Within mBEEF, monoclinic CoNi (C2/m, monoclinic) is found to have a net magnetic moment μ of 1.27 μB/atom. As measured, CoNi (Fm-3m) has a saturation moment per atom of 1.2 μB (extrapolated to 0 K and infinite field, magnetic induction). The (001) surface plane of orthorhombic Hf$_{2}$CrN$_{3}$ (Immm, orthorhombic) (film thickness 9.2 Å) was studied in HSE06 hybrid DFT, where its net magnetic moment μ equals 0.59 μB/atom. Within DFT (PBEsol), a (100) film of FePtNi (slab thickness of about 8 Å, indexed in the ordered cell, Fe atoms nearest the surface replaced with Mn) is found to have a net magnetic moment μ of 1.45 μB/atom. orthorhombic FeCo$_{5}$Ni$_{12}$ (Cmmm, orthorhombic) was studied in HSE12, where its net magnetic moment μ equals 1.27 μB/atom. Within HSE06 hybrid DFT, tetragonal CuAgB$_{2}$F$_{10}$ (P4, tetragonal) (remark: doubtful: the k-mesh, or the interpolation on it, may be too coarse) is found to have a net magnetic moment μ of 0.06 μB/atom. The (100) surface of YNiF5 (C2/c) (8.1 Å film) was studied in r2SCAN meta-GGA (remark: not the ground state), where its net magnetic moment μ equals 0.29 μB/atom. Within DFT-LDA, the (110) surface plane of cubic ZrCo$_{2}$Al (Fm-3m, cubic) (film thickness 10.6 Å) is found to have a net magnetic moment μ of 0.00 μB/atom. A (100) film of HfWTi2O8 (about 10 Å thick ({100} on the underlying tetragonal axes)) was studied in HSE06 hybrid DFT, where its net magnetic moment μ equals 0.17 μB/atom. Within r2SCAN meta-GGA, URu2Si2 (No. 139) (remark: not the ground state) is found to have a net magnetic moment μ of 0.46 μB/atom. Within DFT (PBEsol), a (001) film of Y4Ga2N (about 15 Å thick (on the ordered crystal's own axes), with Dy for the outermost Y) is found to have a net magnetic moment μ of 0.66 μB/atom. A sheet of trigonal manganese(II) fluorosulfate (P-3, trigonal) (1-layer) was studied in LDA+U+SOC, where its net magnetic moment μ equals 0.45 μB/atom. Within DFT (PBEsol), a sheet of monoclinic PtV$_{2}$Te$_{6}$ (C2/m, monoclinic) (1-layer) is found to have a net magnetic moment μ of 0.30 μB/atom. Within DFT-LDA, monoclinic Co$_{3}$AlCu$_{3}$ (Cm, monoclinic) is found to have a net magnetic moment μ of 0.65 μB/atom. tetragonal MnAuZn$_{2}$ (I-4m2, tetragonal) was studied in HSE12s, where its net magnetic moment μ equals 1.11 μB/atom. The (11-20) surface plane of rhombohedral PtNi$_{3}$ (R-3m, rhombohedral) (film thickness 7.8 Å) was studied in HSE06 hybrid DFT, where its net magnetic moment μ equals 0.79 μB/atom. Within HSE12s, a (100) film of CaMn$_{2}$NP (slab thickness of about 7 Å, indexed in the ordered cell, Mn atoms nearest the surface replaced with Zn) is found to have a net magnetic moment μ of 0.77 μB/atom. Within DFT (PBEsol), the (110) surface plane of tetragonal Sc$_{2}$RuCo (P4/mmm, tetragonal) (film thickness 4.4 Å) is found to have a net magnetic moment μ of 0.22 μB/atom. cubic FeCoNi$_{6}$ (Fm-3m, cubic) was studied in r2SCAN+rVV10, where its net magnetic moment μ equals 1.18 μB/atom. The (001) surface of Nb2Co7 (C2/m) (17.5 Å film) was studied in HSE03 (remark: doubtful: the cells may be in different spin or electronic states, so their differences needn't come from the stated change), where its net magnetic moment μ equals 1.23 μB/atom. The (100) surface plane of tetragonal RuIr$_{2}$Co (I4/mmm, tetragonal) (film thickness 7.5 Å) was studied in HSE06 hybrid DFT, where its net magnetic moment μ equals 1.02 μB/atom. rhombohedral chromium aluminium carbide (R-3m, rhombohedral) was studied in HSE06 hybrid DFT, where its net magnetic moment μ equals 1.11 μB/atom. Within DFT (PBEsol), tetragonal Cr$_{3}$Al$_{4}$ (I4/mmm, tetragonal) is found to have a net magnetic moment μ of 0.27 μB/atom. Within r2SCAN meta-GGA, a sheet of orthorhombic CoTeBr (Pmmn, orthorhombic) (2L) is found to have a net magnetic moment μ of 0.04 μB/atom. orthorhombic Cr$_{3}$Fe$_{2}$Ir$_{4}$ (Immm, orthorhombic) was studied in r2SCAN+rVV10 (remark: not the ground state), where its net magnetic moment μ equals 1.27 μB/atom. The (110) surface plane of tetragonal SnMoO$_{4}$ (I4$_{1}$md, tetragonal) (film thickness 4.7 Å) was studied in HSE06 hybrid DFT (remark: not the ground state), where its net magnetic moment μ equals 0.00 μB/atom. Within DFT (PBEsol), the (100) surface plane of tetragonal FePtPdNi (I-4m2, tetragonal) (film thickness 3.8 Å) is found to have a net magnetic moment μ of 1.19 μB/atom. Within DFT (PBEsol), the (100) surface plane of tetragonal TbAgTe$_{2}$ (P-42$_{1}$m, tetragonal) (film thickness 13.9 Å) (remark: not the ground state) is found to have a net magnetic moment μ of 1.50 μB/atom. tetragonal CoPtNi$_{2}$ (I4/mmm, tetragonal) was studied in HSE06 hybrid DFT, where its net magnetic moment μ equals 1.04 μB/atom. Within DFT (PBEsol), a (10-10) film of CoPt (thickness ≈ 9 Å) is found to have a net magnetic moment μ of 1.07 μB/atom. rhombohedral CsKOs$_{2}$F$_{12}$ (R-3m, rhombohedral) was studied in mBJ, where its net magnetic moment μ equals 0.38 μB/atom. Within DFT-LDA, the (100) surface plane of monoclinic RuFeIr$_{3}$ (C2/m, monoclinic) (film thickness 9.7 Å) is found to have a net magnetic moment μ of 0.43 μB/atom. tetragonal Ti$_{4}$MnIr (P4/mmm, tetragonal) was studied in HSE03, where its net magnetic moment μ equals 0.03 μB/atom.